Simulation summary

Q: What does GGA-PBEsol give for Na3Ag2Cl5 (Immm, orthorhombic)?
A: The a is 3.933 Å, the unit-cell edge length b is 5.524 Å and the unit-cell edge length c is 19.43 Å.

Q: What does r²SCAN give for O substituting for N (site 2 of 4) in Si2GeN4 (P21/m) (1 in 16)?
A: The a is 7.746 Å, the unit-cell edge length b is 2.975 Å, the unit-cell edge length c is 7.804 Å, the mean dopant-site bond length (CN = 3) is 1.814 Å and the volumetric strain based on volume per atom is 1.400 %.

Task: estimate the WC result for a substitutional As impurity at the S site in cubic ZnS (on 1 of 16 sublattice sites).
Answer: theoretical largest energy gap near the Fermi level 2.011 eV and theoretical energy gap between occupied and unoccupied states 0.000 eV
As measured, undoped ZnS (β, F-43m) has a band gap of 3.54 eV (300 K).

Q: What does GGA-PBE give for the (100) surface of WMoSi4 (C2/m) (3.9 Å film)?
A: The average DOS within approximately ±0.2 eV of the Fermi level is 1.127 states/eV per atom.

Task: estimate the PET-OMat-S (machine-learned potential) result for a substitutional I impurity at the Te site (site 3 of 3) in a sheet of Hf2Te3S3 (biaxially strained in plane by +1%, doped at 1 in 12).
Answer: ΔE_sub -0.02 eV

Q: What does PBE+D3(BJ) give for Cl substituting for Br in VPBr (P63mc) (1 in 8)?
A: The ΔE_sub is -0.39 eV.

Task: estimate the GGA-PBEsol result for FeCoPtNi (Pmmm).
Answer: a 3.583 Å, unit-cell edge length b 3.608 Å and unit-cell edge length c 3.685 Å

Task: estimate the r²SCAN result for the (010) surface of RuGeO4 (Cmmm) (12.7 Å film).
Answer: workfunction 6.46 eV

Task: estimate the MACE-MPA-0+D3(BJ) (machine-learned potential) result for a two-dimensional structure of WMoTe2Se2.
Answer: mixing enthalpy ΔH_mix with respect to WMoSe4 and WMoTe4 in the same 2D structure 11.22 meV/atom

Task: estimate the RPBE result for a (11-20)-oriented TiTaC2 surface (R-3m, rhombohedral) (film 9.3 angstroms in thickness) (remark: doubtful: it includes the strain energy of another functional's geometry).
Answer: E_surf 3.30 J m⁻²

Q: What does GGA-PBEsol give for LaRhSi3 (I4mm)?
A: The average DOS within approximately ±0.2 eV of the Fermi level is 0.354 states/eV per atom.

Q: What does GGA-PBEsol give for half-Heusler MgCuSn?
A: The a is 6.153 Å, the ρ_calc is 5.891 g/cm3, the average nearest-neighbor distance is 2.664 Å and the minimum nearest-neighbour distance is 2.664 Å.
Experiment gives it a = 6.22 Å.